O_i near the a-HfO2/a-Al2O3 interface, d = 1.7 Å into a-Al2O3 (interface 1), coordination 2 Al + 1 Hf for charge +2 and 3 Al for charge -2, Fermi level at the a-HfO2 valence-band maximum, μ from O2 molecules by HSE06 (remark: one site in one model; not checked against measurements) → formation energy of the defect with charge q = 0 0.88 eV
gas-phase reaction Pt(CH3)2(COD) + GeH4 → PtH(CH3)(COD) + GeH3CH3, cod: 1,5-cyclooctadiene by ωB97X-D3(BJ) → distance between the newly bonded Pt and H atoms in the first product 1.59 angstrom, Mayer bond order of the first product's new platinum–hydrogen bond 0.92, Hirshfeld charge q(Pt) in the first product 0.27 e, r(Ge–C) for the bond formed in the second product 1.95 angstrom, Mayer bond index for the Ge-C bond formed in the second product 1.06, Hirshfeld charge of the germanium atom in the second product 0.28 e
Cu [Fm-3m], in uniaxial strain normal to (100), lateral lattice held by r2SCAN (remark: past the first instability in r2SCAN) → lowest phonon frequency at 15% tensile strain (small-supercell wavevectors, translational modes excluded, negative if imaginary) 1.70 THz
amorphous Ga-Zn oxide (Ga:Zn = 5:1), O atom (bonded to 3 Ga; 3.65 Å from the defect) at an O vacancy (charge +2; the missing O was bonded to 3 Ga; nearest metals Ga at 2.2 Å, Ga at 2.3 Å, Ga at 2.4 Å, Ga at 2.9 Å and Ga at 3.3 Å) by r2SCAN (remark: not checked against measurements; a learned potential made the glass; without the cell's charged background, about 0.2 eV higher per unit of positive charge; with the core hole its sign may differ) → O 1s binding energy shift in the initial-state approximation, relative to the O mean in the pristine film 0.17 eV, defect-induced initial-state shift in the O 1s binding energy of the same atom 0.15 eV
a-InGaZnO (In:Ga:Zn = 1:1:2), O atom (bonded to 2 In and 1 Zn; 3.43 Å from the defect) at an O vacancy holding one H (charge -1; as H on metal; the missing O was bonded to 1 Ga and 2 Zn; nearest metals Zn at 1.6 Å, Ga at 1.7 Å, Zn at 2.1 Å, Zn at 3.2 Å and Ga at 3.3 Å) by r2SCAN (remark: such values missed their lab check; a learned potential made the glass; it may ionize in a larger cell; metals trap two of the electrons, and in HSE06 such forms are almost never as stable as charge +1) → ¹⁷O quadrupolar coupling constant C_Q 5.19 MHz, asymmetry parameter η of the electric field gradient tensor 0.63
a-In-Zn-O (cation ratio In:Zn = 2:1), In atom (bonded to 5 O; to 6 O without the defect; 2.98 Å from the defect) at interstitial H (charge -1; as H on metal; nearest metals In at 1.8 Å, In at 1.9 Å, Zn at 2.9 Å, In at 3.0 Å and In at 3.2 Å) by HSE06 on r2SCAN geometries (remark: such values missed their lab check, which had only other elements; a learned potential made the glass; usually not the lowest form at this charge) → ¹¹⁵In quadrupole coupling C_Q (eQV_zz/h) -159 MHz
HCN on Si-terminated tetragonal WSi2(112) with 14.5 preadsorbed Si atoms/nm², slab cell with a surface area of 1.24 nm² by rev-vdW-DF2 (remark: an adsorbed state may be short-lived; the search may have missed a lower arrangement of the layer) → net atoms-in-molecules (AIM) charge of the adsorbate -1.33 e, ΔΦ_ads -0.09 eV, ω_max of the adsorbate (harmonic) 2880 cm^-1
Si2N2O on Si(001), Si atom (bonded to 3 O at 1.63 to 1.66 Å and 1 Si at 2.47 Å; 1.4 Å from the defect's centre; 1.3 Å into the amorphous Si2N2O from the interface) at an O vacancy (charge 0; 0.1 Å into the Si from the interface) in a stack by HSE06 ΔSCF (remark: atoms' shifts narrowly missed their lab check; one small model of the interface; the frozen core made Si's shifts 12% too large in test molecules) → XPS binding-energy shift of Si 2p from the same atom's defect-free value -0.80 eV
surface-fluorinated β-Ga2O3(010), 11.6 F nm⁻², ligand transfer F* + AlCl(CH3)2 → Cl* + AlF(CH3)2, which hands Cl to a top Ga atom (originally bonded to 3 F and 2 O), 1.37 nm² slab cell by rev-vdW-DF2//r2SCAN+rVV10 (remark: not checked against measurements; the surface is metastable, as it has a lower form) → energy of the most stable bound state found, relative to the separated reactants -2.74 eV
amorphous In-Zn oxide (In:Zn = 5:1), O atom (bonded to 2 In and 2 Zn; 3.20 Å from the defect) at interstitial H (charge -1; as a hydroxyl; nearest metals Zn at 2.4 Å, Zn at 2.4 Å, Zn at 2.5 Å, In at 2.5 Å and In at 3.1 Å) by LAK on r2SCAN geometries (remark: such values missed their lab check; a learned potential made the glass; metals trap two of the electrons, and in HSE06 such forms are almost never as stable as charge +1; includes a lasting rearrangement of the glass) → ¹⁷O quadrupolar coupling constant C_Q -2.03 MHz
intermediate in the aqueous cleavage of the Si-O bond of Si(CH3)(OH)2-OSiH3 (a cluster model of a low-k organosilicate) by F⁻, no further explicit waters, etchant at 1 mol/L, associative path; at this point: adduct by B3LYP-D4/C-PCM → Si–O_LG distance (LG: leaving group) 1.759 angstrom, Si–F bond distance (new bond) 1.818 angstrom, angle between the newly formed bond and the leaving-group bond 175 deg
a single Zn adatom on a free monolayer of MoS2, with one top S in 16 missing, unreacted with the surface by HSE06+D3(BJ)//r2SCAN+rVV10 (remark: the same calculation in r2SCAN+rVV10 missed its lab check) → adsorption energy relative to the isolated gas-phase atom (positive = exothermic) 1.51 eV
GaP, manganese-for-gallium substitution, charge 0, spin 2, about C3v symmetry, nucleus: P with 4 Ga at 2.36 Å, 5.98 Å from the atom with the most spin, mean of 3 alike by PBEsol on HSE06 geometries → net spin within the atom's Voronoi cell -0.013 electrons
SiH3N(CH3)2 adsorbed on Ru/Si-terminated CsCl-type RuSi(110) precovered with 6.2 CO per nm², 0.97 nm² cell by r2SCAN+rVV10//rev-vdW-DF2 (remark: the same calculation in rev-vdW-DF2 missed its lab check on clean surfaces; the surface itself rearranges; an adsorbed state may be short-lived) → binding energy to the surface (negative if bound) -1.71 eV
gaseous MnS2, name: manganese disulfide by binary-encounter-Bethe (BEB) theory on G0W0 levels//ωB97X-D3(BJ) (remark: not checked against measurements; spin-contaminated) → Maxwell-averaged electron ionisation rate coefficient ⟨σv⟩ at T_e = 2 eV 5.1e-16 m³/s, Maxwell-averaged electron ionisation rate coefficient ⟨σv⟩ at T_e = 3 eV 3.8e-15 m³/s, Maxwell-averaged electron ionisation rate coefficient ⟨σv⟩ at T_e = 5 eV 2.2e-14 m³/s, Maxwell-averaged electron ionisation rate coefficient ⟨σv⟩ at T_e = 10 eV 9.6e-14 m³/s
alpha-quartz SiO2, sulfur-for-oxygen substitution complexed with a magnesium-for-silicon substitution, charge +1, spin 1/2, about C1 symmetry, nucleus: S with 1 O at 1.59 Å and 1 Si at 2.32 Å, part of the defect and with the most spin by DD-PBE0 on HSE06 geometries (remark: this charge is never the stable one) → e²Qq/h of ³³S -35.8 MHz, net spin within the atom's Voronoi cell 0.712 electrons
O dangling bond (backed by two Al) near the interface of amorphous Al2O3 on monolayer MoS2, 2.1 Å into the amorphous Al2O3 from interface 2, total charge 0, reaction: O-H → bare O + H on a nearby anion by RPBE (remark: one path at one site in one model; not checked against measurements) → energy of the initial state relative to the neutral passivated site alone 0.04 eV, energy of the transition state relative to the neutral passivated site alone 1.43 eV, energy of the final state relative to the neutral passivated site alone 0.89 eV
alpha-Al2O3 [R-3c], La on Al's site next to Zr on Al's site, charge 0, spin 1/2, about C3 symmetry, nucleus: O with 4 Al at 1.85 to 1.99 Å, 3.47 Å from the atom with the most spin, mean of 3 alike by PBEsol on HSE06 geometries → isotropic part of the ¹⁷O hyperfine tensor -2.21 MHz, ¹⁷O anisotropic HFCC A_aniso (A∥ = A_iso + 2A_aniso) -0.37 MHz, electric quadrupole interaction constant eQV_zz/h of O-17 2.10 MHz, net spin within the atom's Voronoi cell 0.007 electrons
tin cluster (n = 6) on a bare TiC(100) substrate, adsorption only, no surface reaction by PBEsol (remark: the same calculation in r2SCAN+rVV10 missed its lab check; a larger cell may hold a lower, longer shape) → ΔE(upright or heaped − flat-lying) 0.98 eV
hexagonal SiC (4H, P6₃mc) containing 7.6×10²⁰ In atoms/cm³ in place of 1.56% of the Si atoms, neutral dopants repeated periodically, hexagonal (h) site with 4 C neighbors, r2SCAN lattice constants of the undoped host, site symmetry 3m by r2SCAN (remark: not checked against measurements; another form is close in energy, and other methods may prefer it) → mean NN distance d_NN of In 2.125 angstrom, shortest nearest-neighbour bond length at the indium atom 2.113 angstrom, longest first-neighbour distance around the indium atom 2.129 angstrom, In offset from the regular lattice position 0.01 angstrom, mag. moment/dopant 0.37 μ_B, average distance from the original host atom to its nearest neighbors before substitution 1.888 angstrom
the aqueous cleavage of the Si-O bond of Si(C(CH3)3)(CH3)2-OSiH3 (a cluster model of a silylated oxide or low-k film) by water, 3 further explicit waters, in pure water, direct path with no adduct by PBE0-D3(BJ)/SMD//B3LYP-D4 (remark: this method missed its lab check) → Gibbs energy of activation at 25 °C taken as the largest increase from the reactants or any preceding minimum 159.4 kJ/mol, base-10 logarithm of the per-bond Eyring rate (s⁻¹) in neat water at 25 °C -15.1
O vacancy with added 2 H near the interface of SiO2 on the polar faces of 4H-SiC, 2.6 Å into a-SiO2 from interface 1, SiO2/4H-SiC(0001) (Si face) by HSE06 (remark: one site in one model; the carrier is trapped on other atoms nearby; includes a wider rearrangement of the stack; its rebonding leaves an atom further out short of a bond; not checked against measurements) → −ΔE for the capture of 2 free H atoms, with q = +1 before and after capture 5.64 eV
β-ZrF4(100) with one added ZrF4 unit, ligand transfer F* + CCl4 → Cl* + CFCl3, which hands Cl to the added Zr atom (originally bonded to 6 F), 1.54 nm² cell by RPBE//r2SCAN+rVV10 (remark: r2SCAN+rVV10 missed its lab check on barriers; the saddle may be that of another motion) → intrinsic barrier from the adsorbed state 0.58 eV, relative energy of the transition state, with the separated reactants as zero 0.92 eV, activation energy of the reverse reaction, measured from the adsorbed products 0.22 eV, largest cumulative energy rise from any state to a later one on the reaction and desorption pathway 0.92 eV
monoclinic HfO2 [P21/c, no. 14], yttrium-for-hafnium substitution complexed with a tin-for-hafnium substitution, charge 0, spin 1/2, about C1 symmetry, nucleus: Sn with 6 O at 2.00 to 2.13 Å, part of the defect, 2.71 Å from the atom with the most spin by HSE06 (remark: the isotropic part lacks core polarization) → Fermi contact term of the ¹¹⁹Sn hyperfine interaction 98.8 MHz, ¹¹⁹Sn dipolar hyperfine coupling T (A∥ = a_iso + 2T) 6.04 MHz